formula & symmetry & system & theory & remark & residual (zero-temperature) resistivity [uOhm cm] & specific residual resistivity of the defects ρ$_{0}$/c [μΩ cm per % of sites] \\
\hline
TiSi$_{2}$ (titanium disilicide) & Cmcm, #63 & silicon atoms randomly occupying titanium lattice sites, 18% of Ti sites, equivalent to 6.1 per 100 total lattice sites, no thermal vibrations, isotropic average & PBEsol + Kubo-Greenwood & not checked against measurements; many defects may have changed form on relaxing & 141 & 23 \\
RhSi (rhodium silicide) & Pnma, #62 & rhodium atoms randomly occupying silicon lattice sites, 12% of Si sites, equivalent to 6.0 per 100 total lattice sites, no thermal vibrations, isotropic average & r2SCAN + Kubo-Greenwood on PBEsol geometries & not checked against measurements; the host has few or slow carriers, so it may be off severalfold; many defects may have changed form on relaxing; a cell changed shape, which a film might not allow & 251 & 42 \\
MoSi$_{2}$ (molybdenum disilicide) & I4/mmm, #139 & molybdenum atoms randomly occupying silicon lattice sites, 5% of Si sites, equivalent to 3.2 per 100 total lattice sites, no thermal vibrations, isotropic average & r2SCAN + Kubo-Greenwood on PBEsol geometries & not checked against measurements; the true value may be far higher, owing to localization; the host has few or slow carriers, so it may be off severalfold; run without spin, though such a defect may be magnetic & 414 & 130 \\
Al3Zr & I4/mmm & randomly placed Al atoms on Zr sites, D023 structure, 5.8 per 100 lattice sites, or 23% of the Zr sites, atoms at rest, averaged over directions & r2SCAN + Kubo-Greenwood on PBEsol geometries & not checked against measurements & 103 & 18 \\
Ta$_{2}$N (ditantalum nitride) & P-3m1, #164 & molybdenum atoms randomly occupying tantalum lattice sites, 5% of Ta sites, equivalent to 3.0 per 100 total lattice sites, no thermal vibrations, isotropic average & r2SCAN + Kubo-Greenwood on PBEsol geometries & not checked against measurements; the extrapolation to zero broadening is over 20% unsure & 15.2 & 5.0 \\
WSi$_{2}$ (tungsten disilicide) & I4/mmm, #139 & randomly distributed N interstitials, mean over directions with stationary atoms, 5.8 defects for every 100 sites of the host lattice & r2SCAN + Kubo-Greenwood on PBEsol geometries & not checked against measurements; the cells have too few levels near the Fermi level for a sure extrapolation; the true value may be far higher, owing to localization; the host has few or slow carriers, so it may be off severalfold & 391 & 67 \\
AlPt & P2$_{1}$3, #198 & random vacancies on the Al sublattice, 12% of Al sites, equivalent to 6.2 per 100 total lattice sites, no thermal vibrations, isotropic average & r2SCAN + Kubo-Greenwood on PBEsol geometries & not checked against measurements; may be somewhat high, as the method gives the perfect crystal a resistivity too; the host has few or slow carriers, so it may be off severalfold; spin-orbit coupling, which is left out, would probably lower it & 78.7 & 13 \\
CuAl2 & I4/mcm & randomly placed interstitial O atoms, 2.9 per 100 lattice sites, atoms at rest, averaged over directions & LDA + Kubo-Greenwood on PBEsol geometries & not checked against measurements & 21.3 & 7.5 \\
PtSi (platinum silicide) & Pnma, #62 & silicon atoms randomly occupying platinum lattice sites, 24% of Pt sites, equivalent to 12.0 per 100 total lattice sites, no thermal vibrations, isotropic average & LDA + Kubo-Greenwood on PBEsol geometries & not checked against measurements; the perfect host distorts too; part may come from the host's own distortion; the lattice partly rebuilt itself on relaxing; a cell changed shape, which a film might not allow; not fully relaxed & 203 & 17 \\
HfN (hafnium nitride) & Fm-3m, #225 & oxygen atoms randomly occupying nitrogen lattice sites, 12% of N sites, equivalent to 5.8 per 100 total lattice sites, no thermal vibrations, isotropic average & r2SCAN + Kubo-Greenwood on PBEsol geometries & not checked against measurements & 13.8 & 2.4 \\
NiAl (nickel monoaluminide) & Pm-3m, #221 & randomly distributed C interstitials, 6.1 for every 100 sites of the host lattice, starting from the site picked by a DFT search, stationary atoms, mean over transport directions & r2SCAN + Kubo-Greenwood on PBEsol geometries & not checked against measurements; the interstitials may not be on their most stable site; another site could change it twofold or more; many interstitials left their starting site; a cell changed shape, which a film might not allow; not fully relaxed & 72.1 & 12 \\
RhAl (rhodium aluminide) & Pm-3m, #221 & randomly distributed C interstitials, mean over directions with stationary atoms, 6.1 defects for every 100 sites of the host lattice & PBEsol + Kubo-Greenwood & not checked against measurements; a cell changed shape, which a film might not allow & 85.3 & 14 \\
NiSi$_{2}$ (nickel disilicide) & Fm-3m, #225 & randomly distributed H interstitials, mean over directions with stationary atoms, 5.8 defects for every 100 sites of the host lattice & LDA + Kubo-Greenwood on PBEsol geometries & not checked against measurements; the extrapolation to zero broadening is over 20% unsure & 8.5 & 1.5 \\
TaC (tantalum carbide) & Fm-3m, #225 & chlorine atoms randomly occupying carbon lattice sites, 6% of C sites, equivalent to 2.9 per 100 total lattice sites, no thermal vibrations, isotropic average & LDA + Kubo-Greenwood on PBEsol geometries & not checked against measurements & 43.2 & 15 \\
W (tungsten) & Im-3m, #229 & aluminum atoms randomly occupying tungsten lattice sites, mean over directions with stationary atoms, 6.0 defects for every 100 sites of the host lattice & r2SCAN + Kubo-Greenwood on PBEsol geometries & not checked against measurements; spin-orbit coupling, which is left out, would probably raise it & 60.7 & 10 \\
TaN & Fm-3m & randomly placed N vacancies, 5.8 per 100 lattice sites, or 12% of the N sites, atoms at rest, averaged over directions & PBEsol + Kubo-Greenwood & not checked against measurements; may be somewhat high, as the method gives the perfect crystal a resistivity too; the perfect host distorts too; part may come from the host's own distortion & 89.7 & 16 \\